Computed values

We ran GGA-PBE on rhombohedral In3AlCdMgS8 [R3m] and found that its electron effective mass is 0.15 m_e.
When monoclinic AlInAs2 [Cm] is calculated with r²SCAN, the electron effective mass is 0.09 m_e.
We ran DFT-LDA on a sheet of 2H-MoTe2 [P63/mmc] (1 layer) and found that its electron effective mass is 0.57 m_e.
When cubic Sr3BaO4 [Pm-3m] is calculated with r²SCAN, the electron effective mass is 0.51 m_e.
We ran GGA-PBEsol on a 2D sheet of Ga2AlIn3Se4Te2 and found that its electron effective mass is 0.18 m_e.
When hexagonal MoSeTe [P63mc] is calculated with rSCAN, the electron effective mass is 0.50 m_e.
When Bi3SbS2TeSe3 [Cm] is calculated with optB88-vdW (remark: doubtful: the gap is so narrow that the bands may be inverted), the electron effective mass is 0.28 m_e.
When tetragonal zinc indium telluride [I-42m] is calculated with PBE+D3(BJ), the electron effective mass is 0.08 m_e.
When monoclinic HfGeSi4N8 [Pm] is calculated with LAK (remark: doubtful), the electron effective mass is 1.67 m_e.
We ran DFT-LDA on monoclinic Cd3Br5Cl [Cm] and found that its electron effective mass is 0.25 m_e.
We ran GGA-PBE on orthorhombic Zn3MgS3Te [Amm2] and found that its electron effective mass is 0.17 m_e.
We ran r²SCAN on a 2D sheet of Pb3GeSe4 and found that its electron effective mass is 0.24 m_e.
We ran DFT-LDA on monoclinic InAlSc6N8 [P2] (remark: doubtful) and found that its electron effective mass is 0.33 m_e.
When alpha-GeSe [Pnma] is calculated with GLLB-SC, the electron effective mass is 0.25 m_e.
When monoclinic Al2Sc3YN6 [C2] is calculated with GGA-PBE, the electron effective mass is 0.32 m_e.
When monoclinic ZnCdCl4 [C2/m] is calculated with RPBE+D3, the electron effective mass is 0.40 m_e.
When monoclinic BiZn2Ba4Sb3 [Cm] is calculated with GGA-PBE (remark: doubtful: the gap is so narrow that the bands may be inverted), the electron effective mass is 0.57 m_e.
When orthorhombic Hf2TeSO10 [Pmc21] is calculated with GGA-PBE, the electron effective mass is 1.04 m_e.
We ran DFT-LDA on a 2D sheet of monoclinic W2S3Se [Cm] (3-layer) (remark: doubtful) and found that its electron effective mass is 0.57 m_e.
We ran GGA-PBEsol on monoclinic Be2MgPN [C2/m] (remark: doubtful: the gap is so narrow that the bands may be inverted) and found that its electron effective mass is 0.29 m_e.
When a sheet of 2H-WTe2 [P63/mmc] (3 layers) is calculated with rev-vdW-DF2, the electron effective mass is 0.45 m_e.
When monoclinic Ge2SeTe [Cm] is calculated with r²SCAN (remark: doubtful), the electron effective mass is 0.21 m_e.
When trigonal WSSe [P3m1] is calculated with PBE+D3(BJ), the electron effective mass is 0.62 m_e.
We ran optB88-vdW on ZnSiN2 [P3m1] and found that its electron effective mass is 0.25 m_e.